r²SCAN+rVV10 run on Ag2SiO3 (P212121) finished: rigidity modulus = 19 GPa, Young's modulus of elasticity = 53 GPa
DFT (r2SCAN) run on Os₅Ba₃O₁₅ (P4/mbm) finished: calculated density = 8.93 g/cm³, ΔE vs. competing phases = 60 meV atom⁻¹, cohesive energy (E_coh) = 5.61 eV/atom, density of states at the Fermi energy = 0.19 per eV per atom
hybrid DFT (HSE06) run on TiPt₃K₂I₆Cl₆ (C2/m) finished: theoretical bandgap energy = 1.3 eV
r²SCAN+U run on Co₁₁Li₂₂O₂₀F₄ (C2) finished: calculated density = 3.89 g/cm³, ΔE vs. competing phases = 69 meV atom⁻¹